DFT results

When the tantalum sulfide Ta2S (Pbcm) is calculated with DFT (r2SCAN), the shear modulus G is 79 GPa and the tensile modulus is 202 GPa.